First-principles data

* Si2CGe [P3m1]: SCAN electronic density of states near the Fermi level (within about 0.2 eV) 0.141 states/eV per atom
* MoVSe4 [P-6m2], in the MoVS4 lattice: rev-vdW-DF2 electronic density of states near the Fermi level (within about 0.2 eV) 0.457 states/eV per atom, spin polarization ratio near the Fermi energy -9.83 %, largest single-site spin moment (m_max) 0.416 μ_B
* MnNi2Al [Fm-3m]: LDA electronic density of states near the Fermi level (within about 0.2 eV) 0.687 states/eV per atom, mean Fermi velocity ⟨v_F⟩ 4.089 10⁵ m/s, spin polarization ratio near the Fermi energy -32.42 %, largest single-site spin moment (m_max) 3.075 μ_B
* Ta3NbAl4 [I4/mmm], in the Ta3NbRu4 lattice: PBE electronic density of states near the Fermi level (within about 0.2 eV) 0.701 states/eV per atom
* Ta2Se5 [Cmmm], external pressure of 1.5 GPa: LAK (remark: doubtful: the average over energy may be far from the value at the Fermi level itself, and can even change the other way) electronic density of states near the Fermi level (within about 0.2 eV) 0.537 states/eV per atom
* Ir2PtNiSi4 [Pm]: PBE electronic density of states near the Fermi level (within about 0.2 eV) 0.192 states/eV per atom
* PdNi5Sn2 [Pmm2], [100], [010] shear strain component = +2.25%: rev-vdW-DF2 electronic density of states near the Fermi level (within about 0.2 eV) 0.671 states/eV per atom, strain energy E_s 1.334 meV atom⁻¹, shear stress σ_s 1.396 GPa
* h-TiAl2: LDA electronic density of states near the Fermi level (within about 0.2 eV) 0.427 states/eV per atom
* η2-AlCu: PBE electronic density of states near the Fermi level (within about 0.2 eV) 0.194 states/eV per atom
* InGaNSb [Pmm2]: r2SCAN electronic density of states near the Fermi level (within about 0.2 eV) 0.273 states/eV per atom, mean Fermi velocity ⟨v_F⟩ 7.800 10⁵ m/s
* Pd2NiPtGe4 [Pm], (001) biaxial strain, ε_∥ = -2.4%, ε_⊥ = 0: PBEsol electronic density of states near the Fermi level (within about 0.2 eV) 0.316 states/eV per atom, strain energy E_s 20.82 meV atom⁻¹, ⟨σ_∥⟩ (tension positive) -9.473 GPa
* TaWN2 [Pmm2], +1% biaxial strain in the (010) plane: PBEsol electronic density of states near the Fermi level (within about 0.2 eV) 0.395 states/eV per atom, mean Fermi velocity ⟨v_F⟩ 5.085 10⁵ m/s, strain energy E_s 5.293 meV atom⁻¹, ⟨σ_∥⟩ (tension positive) 8.205 GPa
* TaNbN2 [Pmm2], +2% biaxial strain in the (010) plane, other dimensions held: PBE (remark: doubtful) electronic density of states near the Fermi level (within about 0.2 eV) 0.052 states/eV per atom, strain energy E_s 20.98 meV atom⁻¹
* WVS3Se [P3m1], +1.6% biaxial strain in the (0001) plane: vdW-DF-cx electronic density of states near the Fermi level (within about 0.2 eV) 0.299 states/eV per atom, spin polarization ratio near the Fermi energy -36.85 %, largest single-site spin moment (m_max) 0.753 μ_B
* WMoTe4, sheet: PBE electronic density of states near the Fermi level (within about 0.2 eV) 0.173 states/eV per atom
* CSi7 [Amm2], +0.5% uniaxial strain along [010]: AM05 electronic density of states near the Fermi level (within about 0.2 eV) 0.106 states/eV per atom
* Sr2NbTiO6 [P4/mmm]: PBEsol electronic density of states near the Fermi level (within about 0.2 eV) 0.190 states/eV per atom
* HgZnSe2 [R-3m], on the lattice of PbZnSe2: PBE electronic density of states near the Fermi level (within about 0.2 eV) 0.490 states/eV per atom, mean Fermi velocity ⟨v_F⟩ 4.108 10⁵ m/s
* TaMo3N4 [R-3m], external pressure of 12 GPa: PBEsol electronic density of states near the Fermi level (within about 0.2 eV) 0.634 states/eV per atom
* Pb [I41/amd]: PBE electronic density of states near the Fermi level (within about 0.2 eV) 0.634 states/eV per atom, mean Fermi velocity ⟨v_F⟩ 11.63 10⁵ m/s
* Co3Pd2Ni2 [R3m], biaxial ε_∥ = +1.6%, (0001) plane: r2SCAN electronic density of states near the Fermi level (within about 0.2 eV) 0.957 states/eV per atom, spin polarization ratio near the Fermi energy -68.98 %, largest single-site spin moment (m_max) 2.105 μ_B
* SrLa [P-6m2]: MS2 electronic density of states near the Fermi level (within about 0.2 eV) 1.643 states/eV per atom, mean Fermi velocity ⟨v_F⟩ 2.365 10⁵ m/s
* WTiO4 [Cmmm], -3% [100] uniaxial strain, lateral dimensions fixed: PBE electronic density of states near the Fermi level (within about 0.2 eV) 0.592 states/eV per atom, strain energy E_s 19.10 meV atom⁻¹, uniaxial stress σ (positive in tension) -18.43 GPa
* MnNi2O3 [P-3m1]: PBE electronic density of states near the Fermi level (within about 0.2 eV) 0.810 states/eV per atom, spin polarization ratio near the Fermi energy -2.73 %, largest single-site spin moment (m_max) 4.099 μ_B
* MgZr2N3Cl [P4/mmm]: r2SCAN (remark: doubtful) electronic density of states near the Fermi level (within about 0.2 eV) 0.077 states/eV per atom
* TiCo [Pm-3m]: PBE electronic density of states near the Fermi level (within about 0.2 eV) 0.944 states/eV per atom, mean Fermi velocity ⟨v_F⟩ 3.377 10⁵ m/s, largest single-site spin moment (m_max) 0.844 μ_B
* NiCdBi8 [C222]: r2SCAN electronic density of states near the Fermi level (within about 0.2 eV) 0.513 states/eV per atom
* ZrTaSi2 [P21/m]: WC electronic density of states near the Fermi level (within about 0.2 eV) 0.461 states/eV per atom
* rock-salt HfN [Fm-3m]: PBE electronic density of states near the Fermi level (within about 0.2 eV) 0.313 states/eV per atom
* Ni3Fe [R-3m], external pressure of 6 GPa: WC electronic density of states near the Fermi level (within about 0.2 eV) 1.147 states/eV per atom, mean Fermi velocity ⟨v_F⟩ 2.809 10⁵ m/s, spin polarization ratio near the Fermi energy -65.51 %, largest single-site spin moment (m_max) 2.421 μ_B [observed: Ni3Fe (Cu3Au type, Pm-3m) at ambient pressure: ordered moment 2.97 μB (for Fe, ordered, neutron diffraction)]
* GeTeSe4 [Cmmm], external pressure of 1.5 GPa: LDA electronic density of states near the Fermi level (within about 0.2 eV) 0.652 states/eV per atom
* murashkoite (FeP): r2SCAN (remark: doubtful) electronic density of states near the Fermi level (within about 0.2 eV) 0.101 states/eV per atom